First-principles data

1. a-InGaZnO4 (cooling rate 3 K/ps), In atom (with a share of the trapped electrons; neighbours O at 2.19, 2.31, 2.32 and 2.33 Å; nearest metal In at 2.95 Å; 4.58 Å from the defect) at interstitial H (charge -1; as a hydroxyl; nearest metals In at 2.5 Å, Zn at 2.6 Å, In at 2.6 Å, Ga at 2.8 Å and Zn at 2.8 Å): DFT (r2SCAN) (remark: not checked against measurements; a learned potential made the glass; it may ionize in a larger cell; metals trap two of the electrons, and in HSE06 such forms are almost never as stable as charge +1; without the cell's charged background, about 0.2 eV higher per unit of positive charge; with the core hole its sign may differ) initial-state In 1s binding-energy shift (relative to its element's mean in the defect-free film) 0.48 eV, initial-state In 1s binding-energy shift (relative to the same atom without the defect) -0.11 eV